First-principles data

gas-phase reaction Ti(NMe2)3(O2CH) → Ti(NMe2)3 + O2CH / PBE0-D3(BJ) / minimum Ti-O distance to the leaving ligand in the reactant 2.135 Å / upper end of the range of Ti–O distances to the leaving ligand in the optimized reactant structure 2.232 Å / Wiberg-Mayer bond order to the leaving group (total) 0.60 / net Bader charge on the leaving group in the reactant -0.77 e / electronic dissociation energy with fragments kept at their geometries in the reactant 540 kJ/mol